Calculated properties

Crystal; System; Functional; Remark; Result
silicon dangling bond back-bonded to three N atoms with an F atom added, near the interface of Si3N4 on the polar faces of Al0.25Ga0.75N; Si3N4/Al0.25Ga0.75N interface #2 (N-polar, (000-1)), 1.0 Å on the amorphous Si3N4 side; HISS; "one site in one model; shallow levels aren't counted; a lower structure may be missing; the carrier is trapped on other atoms nearby"; "stable charge with the Fermi level at the VBM of Al0.25Ga0.75N 2 e; stable charge with the Fermi level at the CBM of Al0.25Ga0.75N 0.00 e"
N on O's site near the interface of Al2O3 on Al0.25Ga0.75N(0001); 1.0 Å into the amorphous Al2O3 from interface 1, the Ga face, (0001), of Al0.25Ga0.75N against Al2O3, at a site bonded to 2 Al + 1 Ga; DFT-HSE06; "one site in one model; shallow levels aren't counted; a nearby site is lower; a lower state of another sort isn't counted; includes a wider rearrangement of the stack; a more oxidized form may be more stable"; "stable charge with the Fermi level at the VBM of Al0.25Ga0.75N 4 e; stable charge with the Fermi level at the CBM of Al0.25Ga0.75N -1 e"
V_N–H pair near the SiO2/Al0.25Ga0.75N heterointerface on the polar faces; in the Al0.25Ga0.75N layer, 1.3 Å from its metal-polar (0001) boundary with SiO2 (interface 1); DFT-r2SCAN; "one site in one model; shallow levels aren't counted; the passivant doesn't stay bonded at the defect; includes a wider rearrangement of the stack; the defect moves or rebonds away from this site; its depth differs with its charge"; stable charge with the Fermi level at the VBM of Al0.25Ga0.75N 4 e